diffusion Monte Carlo on cohesion (with LDA's fixed nodes) run on farringtonite (trimagnesium phosphate) finished: cohesive energy E_coh from diffusion quantum Monte Carlo = 5.49 eV atom⁻¹
r2SCAN+U run on nickel trifluoride [R-3] finished: modulus of elasticity in shear = 45 GPa, Young's modulus E = 107 GPa